Q: What does DFT-PBEsol give for the band of the symmetric C-H stretch of CH3 bonded to In (2 modes per cell) at the reacting site after the step InMe3 → InMe2* + Me* on bare Ru(0001) (1.0 nm² cell) (remark: such values missed their lab check in r2SCAN+rVV10; the product may have lower forms)?
A: The intensity-weighted ⟨ν̃_harm⟩ is 2951 1/cm.

Q: What does PBEsol on HSE06 geometries give for Au on Si's site next to Ge on Si's site in diamond cubic Si (Fd-3m) (charge 0, spin 3/2, about C3v symmetry, nucleus: Si with 3 Si at 2.35 Å and 1 Ge at 2.38 Å, 3.96 Å from the atom with the most spin, mean of 3 alike) (remark: the ground state is unsure)?
A: The spin density integrated over the atom's Voronoi cell is 0.046 electrons.

Q: What does HISS give for interstitial-type O defect near the boundary of non-crystalline SiO<sub>2</sub> on non-crystalline InGaZnO<sub>4</sub> (5.7 Å into the amorphous InGaZnO4 from interface 1, bonded to 1 In + 1 O + 1 Zn at charge +2, bonded to 2 Ga + 1 In + 1 Zn at charge -2, Fermi level at the VBM of amorphous InGaZnO4, against O2 molecules) (remark: one site in one model; its depth differs with its charge; not checked against measurements)?
A: The defect formation energy in charge state +1 is -0.30 eV.

Task: estimate the ωB97M-V/SMD//B3LYP-D4 result for hydrolytic cleavage of the germanium–silicon bond of the SiGe model compound GeH<sub>2</sub>(OH)-SiH<sub>3</sub> by H<sub>3</sub>O⁺ in aqueous acid (microsolvated by 3 additional H2O, c(etchant) = 1 mol/L, direct path without an adduct) (remark: this method missed its lab check; the change with temperature is unreliable; probably too high, as the hydronium must stay beside the bond; ωB97M-V's barriers for Ge and SiGe are far above those from measured etch rates).
Answer: free energy of activation ΔG<sub>act</sub> (80 °C, max. rise from reactants or any prior minimum) 211.7 kJ mol⁻¹, log10 of the pseudo-first-order Eyring rate constant per bond in s⁻¹ at 80 °C and 1 mol/L etchant -18.4, free energy of activation ΔG<sub>act</sub> (160 °C, max. rise from reactants or any prior minimum) 227.5 kJ mol⁻¹ and log10 of the pseudo-first-order Eyring rate constant per bond in s⁻¹ at 160 °C and 1 mol/L etchant -14.5

Task: estimate the HSE06 ΔSCF on r2SCAN geometries result for a metal with a share of the trapped electrons at an O vacancy (charge 0) in amorphous In-Ga-Zn-O (In:Ga:Zn = 10:1:1) (remark: not checked against measurements; a learned potential made the glass; some sites may ionize in a larger cell; some sites include a lasting rearrangement of the glass).
Answer: mean In 3d core-level binding-energy shift over 42 In sites (relative to the In mean in the defect-free film) -0.32 eV, lowest In 3d binding energy shift among 42 In sites with respect to the In average in the defect-free film -0.92 eV, In 3d BE shift vs. the defect-free film's In mean (highest of 42 sites occupied by In) 0.26 eV, 1-sigma scatter of the In 3d core-electron binding energy shift (ΔCEBE) across 42 sites where the atom concerned is indium 0.27 eV, mean In 3d core-level binding-energy shift over the 7 sites bonded to 3 O (relative to the In mean in the defect-free film) -0.14 eV and mean In 3d core-level binding-energy shift over the 24 sites bonded to 4 O (relative to the In mean in the defect-free film) -0.37 eV

Task: estimate the harmonic transition-state theory on optB88-vdW//rev-vdW-DF2 result for bond scission in Ta(CH<sub>3</sub>O)<sub>4</sub>* to give Ta(CH<sub>3</sub>O)<sub>3</sub>* and CH<sub>3</sub>O* on Al-terminated Al<sub>3</sub>Ta(110) with a pre-existing O adlayer of 10.8 atoms per nm² (in-plane cell area 1.4 nm²) (remark: the same calculation in rev-vdW-DF2 missed its lab check on clean surfaces' barriers; the surface itself rearranges; the layer rearranges into a lower form than its reference; the layer has a lower arrangement that the search missed; the barrier may be too high, as the path starts above the reactants' lowest state; the saddle has no imaginary mode on a rigid slab; counts from the reactant's rearranged layer; the barrier may be too low, as DFT didn't follow the whole path).
Answer: log10 of the forward rate constant in s⁻¹ at 200 °C 0.8, log10 of the forward rate constant in s⁻¹ at 300 °C 3.0 and log10 of the forward rate constant in s⁻¹ at 400 °C 4.6

Q: What does ωB97M-V/SMD//B3LYP-D4 give for the aqueous reaction HOOCCOOH + Mo(O)2(OH)(OMo(O)2(OH)) → Mo(O)2(OH)(OC(O)(C(O)(OH))) + Mo(O)2(OH)2 (1 M undissociated species in pure water, implicit solvent only) (remark: checked against only a few measurements)?
A: The reaction free energy at 25 °C is 28.1 kJ mol⁻¹ and the ΔE<sub>rxn</sub> (electronic) is 31.2 kJ mol⁻¹.

Q: What does r2SCAN+rVV10 give for the band of the rock of CH3 bonded to N (the 3rd highest in wavenumber of 4 such; one mode per cell) at the reacting site after the step SiMe3(NMe2) → SiMe3* + NMe2* on bare α-quartz SiO<sub>2</sub>(0001) surface, dangling bonds closed by siloxane bridges (in-plane cell area of 1.4 nm²) (remark: such values missed their lab check in r2SCAN+rVV10; the product may have lower forms)?
A: The wave number (harmonic) is 1118 1/cm and the harmonic wavenumber after deuteration (H → D) is 855 1/cm.

Q: What does hybrid DFT (HSE06) give for V_O with NH added, near the amorphous HfO<sub>2</sub>/amorphous In<sub>2</sub>O<sub>3</sub> interface (d<sub>int</sub> = 0.6 Å (in a-In<sub>2</sub>O<sub>3</sub>, from interface #1)) (remark: one site in one model; the passivant doesn't stay bonded at the defect)?
A: The net spin moment of the cell at charge +6 is 0.00 μ_B.

Q: What does r2SCAN with half a core hole give for an O atom (of a hydroxyl; neighbours Ga at 1.87 Å (which has 4 O), In at 2.18 Å (5 O); H at 0.990 Å; 0.99 Å from the defect) at interstitial H (charge +1; as a hydroxyl; nearest metals In at 2.5 Å, Ga at 2.5 Å, Zn at 2.9 Å, In at 2.9 Å and In at 3.1 Å) in amorphous In-Ga-Zn-O (In:Ga:Zn = 5:1:3) (broadening of 1 eV, energy axis shifted so the ZnO peak matches experiment) (remark: such values missed their lab check; a learned potential made the glass; includes a lasting rearrangement of the glass)?
A: The E<sub>onset</sub> (O K-edge, σ = 0.25 Mb) is 533.65 eV, the centroid energy of the O K-edge absorption spectrum between 528 and 548 eV is 540.18 eV, the O K-edge XANES peak energy (peak 1 of 3) is 538.4 eV, the energy of the 2nd of 3 peaks in the O K-edge XANES is 540.5 eV and the O K-edge absorption peak energy (3rd of 3 peaks) is 542.4 eV.

Q: What does DFT-PBEsol give for substitutional Si (Au site) at the 1/2⟨110⟩ dislocation of 60° character in gold (Fm-3m, no. 225) (dislocation with b = 1/2⟨110⟩ lying along ⟨110⟩ in the (111) slip plane, defect–image distance 8.7 Å along the line)?
A: The Si nearest-neighbour distance at the dislocation core is 2.62 angstrom, the Loewdin partial charge of the silicon atom at the dislocation core is -0.70 e, the distance r from the core center, most stable site is 3.4 angstrom and the excess Voronoi volume of the lowest-energy site, evaluated in the undecorated dislocation core is -1.3 %.

Task: estimate the transition-state theory on HSE06-D3(BJ)//r2SCAN+rVV10 with a CCSD(T) cluster correction result for the etch step (*N)SiF3 + H2O(g) → *NH + SiF3(OH)(g) (H2O breaking the last Si-N back bond; once the site has reacted with 2 HF; the site also has a dative bond to *NH2) on β-Si3N4(10-10) with 4.5 NH2 and 4.5 NH per nm² (1.32 nm² cell) (remark: r2SCAN+rVV10 missed its lab check on barriers; a higher saddle may lie on the way).
Answer: log10 of the elementary-step rate per free surface site in s⁻¹ from the gas at p = 1 Torr and T = 25 °C -4.1, log10 of the elementary-step rate per free surface site in s⁻¹ from the gas at p = 1 Torr and T = 250 °C -1.7, log10 of the elementary-step rate per free surface site in s⁻¹ from the gas at p = 1 Torr and T = 600 °C -0.4, log10 k (k in s⁻¹, reaction from the adsorbed state, 25 °C) -3.2, log10 k (k in s⁻¹, reaction from the adsorbed state, 250 °C) 3.2 and log10 k (k in s⁻¹, reaction from the adsorbed state, 600 °C) 6.5

Q: What does r2SCAN ΔSCF on r2SCAN+rVV10 geometries give for a surface O atom (bonded to H and Ti, and to Mo of the adsorbate; 0.4 Å above the adsorbate-free surface's top heavy atom) beside the adsorbed product of the step O-H* + MoO2Cl2 → O-MoO2Cl* + HCl on hydroxylated anatase TiO2(001), with 4.7 terminal OH per nm² (coverage 0.78 per nm²) (remark: its lab check passed, but had no case like this; the real surface's full reconstruction is left out; the product may have lower forms)?
A: The O 1s BE (vs. E<sub>vac</sub> of the adsorbate-free surface, one-point calibration to experiment) is 537.52 eV, the ΔBE(O 1s) vs. the substrate peak is 1.86 eV, the initial-state term of ΔE<sub>B</sub>(O 1s) relative to the substrate line is 0.52 eV and the core-hole screening contribution to the O 1s BE shift relative to the substrate signal is 1.34 eV.

Task: estimate the DFT (r2SCAN) result for B<sub>Al</sub>-Ca<sub>Al</sub> in aluminum nitride (charge +1, C1 symmetry, local vibrational mode: the 2nd highest of 2) (remark: may lie within the host's longitudinal optical band).
Answer: isotopic shift Δν in the harmonic approximation (¹⁰B relative to ¹¹B at the B atom of the defect) 25.8 1/cm

Q: What does r2SCAN+rVV10//rev-vdW-DF2 give for the reaction Ni(iPr-dad)2* → Ni(iPr-dad)* + iPr-dad* on Ni/Si-terminated NiSi(111) precovered with 3.9 Cl per nm² (1.54 nm² cell, iPr-dad: 1,4-diisopropyl-1,4-diazabutadiene) (remark: the same calculation in rev-vdW-DF2 missed its lab check on clean surfaces' barriers; includes a transfer of charge that depends on the cell, and is probably overstated; the search may have missed a lower arrangement of the layer)?
A: The activation energy (E<sub>a</sub>) relative to the adsorbed reactant state is 1.56 eV.

Task: estimate the harmonic transition-state theory on optB88-vdW//rev-vdW-DF2 result for the decomposition of SiHI<sub>2</sub>* to SiI<sub>2</sub>* + H* over silicon-terminated Mo<sub>3</sub>Si(110) with preadsorbed fluorine (14.8 atoms/nm²) (in-plane cell area 1.35 nm²) (remark: the same calculation in rev-vdW-DF2 missed its lab check on clean surfaces' barriers; the surface itself rearranges; the layer rearranges into a higher form than its reference, and a lower one may exist; the layer has a lower arrangement that the search missed; may include a further rebuilding of the surface).
Answer: log10 of the forward rate constant in s⁻¹ at 200 °C 7.5, log10 of the forward rate constant in s⁻¹ at 300 °C 8.4 and log10 of the forward rate constant in s⁻¹ at 400 °C 9.1

Q: What does DFT (r2SCAN) give for an O atom (bonded to 2 In and 2 Zn; 1.91 Å from the defect) at interstitial H (charge -1; as a hydroxyl; nearest metals Zn at 2.4 Å, In at 2.4 Å, Zn at 2.4 Å, In at 2.5 Å and Zn at 2.9 Å) in amorphous In-Ga-Zn-O (In:Ga:Zn = 5:1:6) (remark: such values missed their lab check; a learned potential made the glass; the structure isn't a minimum in HSE06; it may ionize in a larger cell; metals trap two of the electrons, and in HSE06 such forms are almost never as stable as charge +1)?
A: The ¹⁷O quadrupolar coupling constant C_Q is 4.10 MHz and the EFG asymmetry parameter η is 0.07.

Task: estimate the hybrid DFT (HSE06) result for the Rh<sub>Y</sub> defect in YAl<sub>3</sub>N<sub>4</sub> (Cm, no. 8) (ordered alloy).
Answer: upper limit of the stable charge-state range 2 e and minimum stable charge state -2 e

Task: estimate the DFT (r2SCAN) result for Ti diffusion along the Σ5 (310)[001] symmetric tilt grain boundary in fcc Ir (remark: this method missed its lab check).
Answer: total activation energy for diffusion along [001] 2.51 eV

Q: What does DFT (r2SCAN) give for the P-4m2 phase of GaAlAs<sub>2</sub> with magnesium substituted for 3.12% of its aluminum atoms (3.4×10²⁰ dopants per cm³) (ordered alloy phase, periodic dopants in the neutral charge state, undoped r2SCAN lattice vectors, spin-orbit effects omitted) (remark: the same calculation in HSE06 missed its lab check)?
A: The theoretical change in E<sub>g</sub> on adding as many holes to the undoped host in jellium is 0.007 eV, the absorption-edge upshift ΔE (undoped host + jellium, same hole concentration p) is 0.173 eV, the optical mass m<sub>opt</sub> with the acceptors replaced by host atoms and jellium at the same hole count is 0.469 m_0 and the unscreened plasma energy of the undoped host at the same hole concentration with a jellium background is 1.00 eV.

Task: estimate the PBEsol on r2SCAN geometries result for Cu on Ni's site in Ni2Si (Pnma) (the lowest of the inequivalent sites) (remark: not checked against measurements).
Answer: solution energy of Cu relative to bulk Cu and bulk Ni 0.81 eV

Task: estimate the HSE06+D3(BJ) result for a near-interface Al-O bond in amorphous Al<sub>2</sub>O<sub>3</sub> on 1L MoS<sub>2</sub> (2.1 Å into the amorphous Al2O3 from interface 1, total charge 0, reaction: Al-O + H2 → Al-H + H-O) (remark: one path at one site in one model; may include a change elsewhere in the stack; the end differs between HSE06 and r2SCAN; not checked against measurements).
Answer: reverse activation energy 1.39 eV and ΔE = E<sub>final</sub> − E<sub>initial</sub> 0.23 eV

Task: estimate the RPBE on r2SCAN geometries result for In migration by the vacancy mechanism in NbC (Fm-3m) (on C's site, paired with a vacancy of C) (remark: not checked against measurements; the ideal crystal is unstable in this method; activation energies built on it missed their lab check).
Answer: migration barrier in all three dimensions 2.58 eV and energy of the highest solute–vacancy exchange transition state above the lowest-energy solute–vacancy pair 2.27 eV

Task: estimate the HISS result for Si<sub>As</sub>-V<sub>Ga</sub> in gallium arsenide (μ<sub>tot</sub>(q = 0) = 0 μB, μ<sub>tot</sub>(q = -1) = 1 μB) (remark: it has rearranged away from the named sites; the same atoms are lower as another defect; one charge is never the lowest (negative U); from an extrapolated curve; such values missed their lab check).
Answer: Franck–Condon energy E<sub>FC</sub> in final charge state 0, from the ground-state geometry of initial charge state -1 0.94 eV